HSE06 gives wurtzite Al0.67Sc0.33N doped with 12.5% B on the cation sites (σ = 0, monodomain, single SQS configuration, Al26Sc16B6N48) (remark: the same calculation in r2SCAN+rVV10 missed its lab check) a piezoelectric strain constant d33 of 24.4 pm/V, a piezoelectric strain constant d31 of -8.4 pm/V, a piezoelectric strain constant d15 of -2.4 pm/V and an effective d33,f of a film clamped by its substrate, along c of 12.89 pm/V.

r2SCAN+rVV10 predicts that wurtzite ZnO alloyed with Li and Al at 8.33% and 8.33% of the cation sites, respectively (σ = 0, monodomain, single SQS configuration, Zn40Li4Al4O48) (remark: this method missed its lab check) has a piezoelectric strain constant d33 of 13.3 pm/V, a piezoelectric strain constant d31 of -6.4 pm/V, a piezoelectric strain constant d15 of -13.1 pm/V and an effective d33,f of a film clamped by its substrate, along c of 6.60 pm/V.

r2SCAN predicts that polar orthorhombic (Pca21) Hf0.5Zr0.5O2 with La on 12.5% of the cation sites, Ce on 6.25% of the cation sites and compensating vacancies on 3.12% of the O sites (stress-free, one quasi-random Hf13Zr13La4Ce2O62 cell, single domain, axis 1 the long one and 3 along the polarization as counted from fluorite) (remark: not checked against measurements; the polar phase is strongly distorted) has a piezoelectric strain constant d33 of -0.8 pm/V, a piezoelectric strain constant d31 of -1.7 pm/V, a piezoelectric strain constant d32 of -1.6 pm/V, a piezoelectric strain constant d15 of 1.6 pm/V, a piezoelectric strain constant d24 of 6.5 pm/V and an effective d33,f of a film clamped by its substrate, along c of -1.90 pm/V.

HSE06 gives Hf0.75Zr0.25O2 in the polar orthorhombic phase (space group Pca2_1, No. 29) with uncompensated V_O on 4.69% of O sites (at zero stress, single quasirandom Hf24Zr8O61 supercell without domain walls, tensor axes: 1 long axis, 3 along P (P = 0 in fluorite)) (remark: not checked against measurements) a piezoelectric strain constant d33 of -2.7 pm/V, a piezoelectric strain constant d31 of -2.9 pm/V, a piezoelectric strain constant d32 of -1.6 pm/V, a piezoelectric strain constant d15 of -2.8 pm/V, a piezoelectric strain constant d24 of 5.9 pm/V and an effective d33,f of a film clamped by its substrate, along c of -4.01 pm/V.

LDA gives wurtzite-type AlN with yttrium on 16.7% of the cation sites, filling adjoining basal planes sequentially (no external stress, supercell composition Al40Y8N48, one polar domain) (remark: the same calculation in r2SCAN+rVV10 missed its lab check) a piezoelectric strain constant d33 of 7.4 pm/V, a piezoelectric strain constant d31 of -3.1 pm/V, a piezoelectric strain constant d15 of -11.9 pm/V and an effective d33,f of a film clamped by its substrate, along c of 4.91 pm/V.

r2SCAN gives wurtzite GaN with Nd on 4.17% of the cation sites (stress-free, one quasi-random Ga46Nd2N48 cell, single domain) (remark: the same calculation in r2SCAN+rVV10 missed its lab check) a piezoelectric strain constant d33 of 3.0 pm/V, a piezoelectric strain constant d31 of -1.5 pm/V, a piezoelectric strain constant d15 of -3.5 pm/V and an effective d33,f of a film clamped by its substrate, along c of 2.15 pm/V.

r2SCAN+rVV10 predicts that polar orthorhombic (Pca21) HfO2 with Ba on 3.12% of the cation sites and Nb on 6.25% of the cation sites (stress-free, one quasi-random Hf29Nb2BaO64 cell, single domain, axis 1 the long one and 3 along the polarization as counted from fluorite) (remark: not checked against measurements) has a piezoelectric strain constant d33 of -2.3 pm/V, a piezoelectric strain constant d31 of -3.8 pm/V, a piezoelectric strain constant d32 of -1.8 pm/V, a piezoelectric strain constant d15 of -2.3 pm/V, a piezoelectric strain constant d24 of 8.5 pm/V and an effective d33,f of a film clamped by its substrate, along c of -4.10 pm/V.

LDA predicts that polar orthorhombic (Pca21) HfO2 with Gd on 12.5% of the cation sites, Si on 6.25% of the cation sites and compensating vacancies on 3.12% of the O sites (stress-free, one quasi-random Hf26Gd4Si2O62 cell, single domain, axis 1 the long one and 3 along the polarization as counted from fluorite) (remark: not checked against measurements; the polar phase is strongly distorted; functionals disagree widely) has a piezoelectric strain constant d33 of -2.8 pm/V and an effective d33,f of a film clamped by its substrate, along c of -4.38 pm/V.

r2SCAN+rVV10 predicts that wurtzite ZnO alloyed with Na and Ga at 25% and 25% of the cation sites, respectively (σ = 0, monodomain, single SQS configuration, Zn24Na12Ga12O48) (remark: this method missed its lab check; the gap is narrow, which makes responses unsure) has a piezoelectric strain constant d33 of 17.4 pm/V, a piezoelectric strain constant d31 of -8.3 pm/V, a piezoelectric strain constant d15 of -13.8 pm/V and an effective d33,f of a film clamped by its substrate, along c of 8.14 pm/V.

r2SCAN+rVV10 predicts that wurtzite GaN alloyed with Mg and Si at 12.5% and 12.5% of the cation sites, respectively (σ = 0, monodomain, single SQS configuration, Ga36Mg6Si6N48) (remark: this method missed its lab check) has a piezoelectric strain constant d33 of 3.2 pm/V, a piezoelectric strain constant d31 of -1.6 pm/V, a piezoelectric strain constant d15 of -3.3 pm/V and an effective d33,f of a film clamped by its substrate, along c of 2.39 pm/V.

r2SCAN predicts that Ge-alloyed polar Pca2₁ Hf0.5Zr0.5O2 with Ge on 6.25% of cation sites (at zero stress, single quasirandom Hf15Zr15Ge2O64 supercell without domain walls, tensor axes: 1 long axis, 3 along P (P = 0 in fluorite)) (remark: not checked against measurements; uncertain, as one strain is very soft) has a piezoelectric strain constant d33 of -2.2 pm/V, a piezoelectric strain constant d31 of -9.2 pm/V, a piezoelectric strain constant d32 of -1.5 pm/V, a piezoelectric strain constant d15 of -10.0 pm/V and a piezoelectric strain constant d24 of 10.4 pm/V.

LDA predicts that Hf-substituted wurtzite GaN (cation-site fraction 12.5%) with compensating cation vacancies (cation-site fraction 4.17%) (σ = 0, monodomain, single SQS configuration, Ga40Hf6N48) (remark: the same calculation in r2SCAN+rVV10 missed its lab check) has a piezoelectric strain constant d33 of 6.7 pm/V, a piezoelectric strain constant d31 of -2.6 pm/V, a piezoelectric strain constant d15 of -3.3 pm/V and an effective d33,f of a film clamped by its substrate, along c of 4.81 pm/V.

HSE06 gives Pca21-phase ZrO2 doped with 12.5% Gd and 6.25% Ge (cation-site basis) and containing 3.12% compensating O vacancies (O-site basis) (at zero stress, single quasirandom Zr26Gd4Ge2O62 supercell without domain walls, tensor axes: 1 long axis, 3 along P (P = 0 in fluorite)) (remark: not checked against measurements; the polar phase is strongly distorted; functionals disagree widely) a piezoelectric strain constant d33 of -1.8 pm/V and an effective d33,f of a film clamped by its substrate, along c of -1.78 pm/V.

LDA predicts that Pca21-phase Hf0.5Zr0.5O2 doped with 6.25% La and 3.12% Ti (cation-site basis) and containing 1.56% compensating O vacancies (O-site basis) (at zero stress, single quasirandom Zr15Hf14La2TiO63 supercell without domain walls, tensor axes: 1 long axis, 3 along P (P = 0 in fluorite)) (remark: not checked against measurements) has a piezoelectric strain constant d33 of -3.4 pm/V, a piezoelectric strain constant d31 of -0.6 pm/V, a piezoelectric strain constant d32 of -2.7 pm/V, a piezoelectric strain constant d15 of -2.0 pm/V, a piezoelectric strain constant d24 of 9.5 pm/V and an effective d33,f of a film clamped by its substrate, along c of -4.64 pm/V.

r2SCAN+rVV10 gives wurtzite Al0.67Sc0.33N with B on 16.7% of the cation sites (stress-free, one quasi-random Al24Sc16B8N48 cell, single domain) (remark: this method missed its lab check) a piezoelectric strain constant d33 of 21.3 pm/V, a piezoelectric strain constant d31 of -7.4 pm/V, a piezoelectric strain constant d15 of -1.8 pm/V and an effective d33,f of a film clamped by its substrate, along c of 12.19 pm/V.

HSE06 predicts that wurtzite AlN:O with 12.5% anion-site substitution and 4.17% of cation sites vacant for charge compensation (no external stress, supercell composition Al46N42O6, one polar domain) (remark: the same calculation in r2SCAN+rVV10 missed its lab check) has a piezoelectric strain constant d33 of 5.9 pm/V, a piezoelectric strain constant d31 of -2.7 pm/V, a piezoelectric strain constant d15 of -2.8 pm/V and an effective d33,f of a film clamped by its substrate, along c of 4.23 pm/V.

r2SCAN gives Si-substituted wurtzite ZnO (cation-site fraction 4.17%) with compensating cation vacancies (cation-site fraction 4.17%) (σ = 0, monodomain, single SQS configuration, Zn44Si2O48) (remark: the same calculation in r2SCAN+rVV10 missed its lab check) a piezoelectric strain constant d33 of 11.6 pm/V, a piezoelectric strain constant d31 of -5.8 pm/V, a piezoelectric strain constant d15 of -13.0 pm/V and an effective d33,f of a film clamped by its substrate, along c of 5.99 pm/V.

r2SCAN predicts that wurtzite Al0.67Sc0.33N with Ca on 2.08% of the cation sites and Ti on 2.08% of the cation sites (stress-free, one quasi-random Al30Sc16TiCaN48 cell, single domain) (remark: the same calculation in r2SCAN+rVV10 missed its lab check) has a piezoelectric strain constant d33 of 23.3 pm/V, a piezoelectric strain constant d31 of -8.3 pm/V, a piezoelectric strain constant d15 of -2.3 pm/V and an effective d33,f of a film clamped by its substrate, along c of 12.52 pm/V.

LDA predicts that Nd-doped polar orthorhombic HfO2 (Pca2₁) with Nd on 12.5% of cation sites and charge-compensating vacancies on 3.12% of O sites (at zero stress, single quasirandom Hf28Nd4O62 supercell without domain walls, tensor axes: 1 long axis, 3 along P (P = 0 in fluorite)) (remark: not checked against measurements; the polar phase is strongly distorted) has a piezoelectric strain constant d33 of -0.7 pm/V, a piezoelectric strain constant d31 of 1.0 pm/V, a piezoelectric strain constant d32 of -1.1 pm/V, a piezoelectric strain constant d15 of 4.5 pm/V, a piezoelectric strain constant d24 of 9.6 pm/V and an effective d33,f of a film clamped by its substrate, along c of -0.77 pm/V.

PBEsol gives the polar o-phase of HfO2 (Pca2_1) with Sn substituting 6.25% of the cations and 3.12% of the O sites left vacant without charge compensation (at zero stress, single quasirandom Hf30Sn2O62 supercell without domain walls, tensor axes: 1 long axis, 3 along P (P = 0 in fluorite)) (remark: not checked against measurements) a piezoelectric strain constant d33 of -1.5 pm/V, a piezoelectric strain constant d31 of -3.4 pm/V, a piezoelectric strain constant d32 of -2.8 pm/V, a piezoelectric strain constant d15 of -3.6 pm/V, a piezoelectric strain constant d24 of 7.2 pm/V and an effective d33,f of a film clamped by its substrate, along c of -3.43 pm/V.

PBEsol gives wurtzite GaN with Mg on 4.17% of the cation sites and O on 4.17% of the anion sites (stress-free, one quasi-random Ga46Mg2N46O2 cell, single domain) (remark: the same calculation in r2SCAN+rVV10 missed its lab check) a piezoelectric strain constant d33 of 3.0 pm/V, a piezoelectric strain constant d31 of -1.6 pm/V, a piezoelectric strain constant d15 of -3.5 pm/V and an effective d33,f of a film clamped by its substrate, along c of 2.19 pm/V.

PBEsol gives ZrO2:(Gd,Ta) in the polar Pca2₁ phase, on 3.12% and 3.12% of cation sites respectively (at zero stress, single quasirandom Zr30GdTaO64 supercell without domain walls, tensor axes: 1 long axis, 3 along P (P = 0 in fluorite)) (remark: not checked against measurements) a piezoelectric strain constant d33 of -2.7 pm/V, a piezoelectric strain constant d31 of -2.7 pm/V, a piezoelectric strain constant d32 of -2.9 pm/V, a piezoelectric strain constant d15 of -3.2 pm/V, a piezoelectric strain constant d24 of 9.9 pm/V and an effective d33,f of a film clamped by its substrate, along c of -4.52 pm/V.

r2SCAN+rVV10 gives polar orthorhombic (Pca21) HfO2 with 6.25% Si on the cation sites, the dopants filling adjacent cation planes in turn, normal to the b axis (fully relaxed Hf30Si2O64 supercell, single-domain, x_1 along the long axis and x_3 along P, with P referenced to fluorite) (remark: not checked against measurements; uncertain, as one strain is very soft; linear only in small strains) a piezoelectric strain constant d33 of -2.8 pm/V, a piezoelectric strain constant d31 of -4.6 pm/V, a piezoelectric strain constant d32 of -5.2 pm/V, a piezoelectric strain constant d15 of -14.4 pm/V and a piezoelectric strain constant d24 of 3.7 pm/V.

HSE06 gives the polar o-phase of HfO2 (Pca2_1) with Si substituting 3.12% of the cations and 1.56% of the O sites left vacant without charge compensation (at zero stress, single quasirandom Hf31SiO63 supercell without domain walls, tensor axes: 1 long axis, 3 along P (P = 0 in fluorite)) (remark: not checked against measurements) a piezoelectric strain constant d33 of -2.3 pm/V, a piezoelectric strain constant d31 of -4.2 pm/V, a piezoelectric strain constant d32 of -0.7 pm/V, a piezoelectric strain constant d15 of -4.4 pm/V, a piezoelectric strain constant d24 of 10.0 pm/V and an effective d33,f of a film clamped by its substrate, along c of -3.51 pm/V.

r2SCAN predicts that Y-doped polar orthorhombic Hf0.5Zr0.5O2 (Pca2₁) with Y on 12.5% of cation sites and charge-compensating vacancies on 3.12% of O sites (at zero stress, single quasirandom Hf14Zr14Y4O62 supercell without domain walls, tensor axes: 1 long axis, 3 along P (P = 0 in fluorite)) (remark: not checked against measurements; functionals disagree widely) has a piezoelectric strain constant d33 of -0.5 pm/V and an effective d33,f of a film clamped by its substrate, along c of -1.22 pm/V.

r2SCAN predicts that Pca21-phase Hf0.5Zr0.5O2 doped with 3.12% Y and 3.12% Ga (cation-site basis) and containing 1.56% compensating O vacancies (O-site basis) (at zero stress, single quasirandom Hf15Zr15YGaO63 supercell without domain walls, tensor axes: 1 long axis, 3 along P (P = 0 in fluorite)) (remark: not checked against measurements) has a piezoelectric strain constant d33 of -1.3 pm/V, a piezoelectric strain constant d31 of -3.5 pm/V, a piezoelectric strain constant d32 of -2.1 pm/V, a piezoelectric strain constant d15 of -3.0 pm/V, a piezoelectric strain constant d24 of 9.3 pm/V and an effective d33,f of a film clamped by its substrate, along c of -2.91 pm/V.

HSE06 gives polar orthorhombic (Pca21) ZrO2 with Gd on 6.25% of the cation sites and Nb on 6.25% of the cation sites (stress-free, one quasi-random Zr28Gd2Nb2O64 cell, single domain, axis 1 the long one and 3 along the polarization as counted from fluorite) (remark: not checked against measurements) a piezoelectric strain constant d33 of -1.9 pm/V, a piezoelectric strain constant d31 of -6.0 pm/V, a piezoelectric strain constant d32 of -2.5 pm/V, a piezoelectric strain constant d15 of -4.8 pm/V, a piezoelectric strain constant d24 of 8.5 pm/V and an effective d33,f of a film clamped by its substrate, along c of -4.13 pm/V.

r2SCAN+rVV10 predicts that wurtzite AlN doped with 8.33% Nd on the cation sites (σ = 0, monodomain, single SQS configuration, Al44Nd4N48) (remark: this method missed its lab check) has a piezoelectric strain constant d33 of 6.2 pm/V, a piezoelectric strain constant d31 of -2.7 pm/V, a piezoelectric strain constant d15 of -3.8 pm/V and an effective d33,f of a film clamped by its substrate, along c of 4.47 pm/V.

HSE06 gives wurtzite GaN with Mg on 8.33% of the cation sites and Nb on 4.17% of the cation sites (stress-free, one quasi-random Ga42Mg4Nb2N48 cell, single domain) (remark: the same calculation in r2SCAN+rVV10 missed its lab check) a piezoelectric strain constant d33 of 3.5 pm/V, a piezoelectric strain constant d31 of -1.6 pm/V, a piezoelectric strain constant d15 of -3.0 pm/V and an effective d33,f of a film clamped by its substrate, along c of 2.57 pm/V.

PBEsol gives wurtzite Al0.75Sc0.25N with Hf on 2.08% of the cation sites and C on 2.08% of the anion sites (stress-free, one quasi-random Al35Sc12HfCN47 cell, single domain) (remark: the same calculation in r2SCAN+rVV10 missed its lab check) a piezoelectric strain constant d33 of 21.9 pm/V, a piezoelectric strain constant d31 of -7.9 pm/V, a piezoelectric strain constant d15 of -2.7 pm/V and an effective d33,f of a film clamped by its substrate, along c of 12.25 pm/V.

PBEsol gives wurtzite Al0.67Sc0.33N co-doped with Ti on 4.17% of cation sites and C on 4.17% of anion sites (σ = 0, monodomain, single SQS configuration, Al30Sc16Ti2C2N46) (remark: the same calculation in r2SCAN+rVV10 missed its lab check) a piezoelectric strain constant d33 of 35.7 pm/V, a piezoelectric strain constant d31 of -12.3 pm/V, a piezoelectric strain constant d15 of -2.1 pm/V and an effective d33,f of a film clamped by its substrate, along c of 16.79 pm/V.

HSE06 gives wurtzite AlN co-doped with Ti on 8.33% of cation sites and C on 8.33% of anion sites (σ = 0, monodomain, single SQS configuration, Al44Ti4C4N44) (remark: the same calculation in r2SCAN+rVV10 missed its lab check) a piezoelectric strain constant d33 of 7.5 pm/V, a piezoelectric strain constant d31 of -2.8 pm/V, a piezoelectric strain constant d15 of -2.1 pm/V and an effective d33,f of a film clamped by its substrate, along c of 5.44 pm/V.